Compound  Space group  Case  Theory  Near-Fermi-level density of states (DOS, window half-width ≈ 0.2 eV) [states/eV per atom]
Nb3WC2  Cm  +1% uniaxial strain along [001], other dimensions held  SCAN  0.394